Simulation summary

crystal	case	method	remark	hydrogen-to-deuterium isotope effect on the backward reaction rate at 125 °C	hydrogen-to-deuterium isotope effect on the backward reaction rate at 400 °C
dangling bond of Ge3≡Ge• type near the Ge(001)/HfO₂ interface	0.7 Å into the Ge from interface 2, the lower (001) face of Ge against HfO2, total charge 0, reaction: Ge• + H2 → Ge-H + H	r²SCAN + harmonic transition-state theory	one path at one site in one model; the released atom ends up bonded, not free; an end point may not be fully relaxed; more than one step, with one saddle converged; the path dips below its end; only H's modes are counted; no tunnelling; not checked against measurements	2.7	1.9